Computed values

| compound | space group | system | theory | remark | result | experiment |
|---|---|---|---|---|---|---|
| Sb₄S₃SeTe₂ | - | nanosheet, -1.2% in-plane uniaxial strain perpendicular to the shortest lattice vector | LDA | doubtful | ionization energy 5.38 eV | - |
| WHfCN | P3m1 | - | r2SCAN | - | E_f -0.69 eV/atom | - |
| AgPtTa₃W₃ | Pmmm | - | vdW-DF | - | calculated bandgap 0.00 eV | - |
| wurtzite magnesium monoxide | P6₃mc | - | PBEsol | - | calculated smallest direct gap 3.446 eV | MgO (Fm-3m): band gap 7.83 eV |